Computed values

formula, space group, system, theory, result
Ca3Zn2Sn3, Cmcm, (131) surface, r2SCAN, surface energy 0.66 J/m2
Mo7TcS16, Amm2, -, r2SCAN+rVV10, energy of formation -0.93 eV/atom
Li2IrIn, F-43m, -, PBEsol, energy of formation -0.25 eV/atom
Fe13Ge2, P-1, -, r2SCAN, net moment 2.23 μB/atom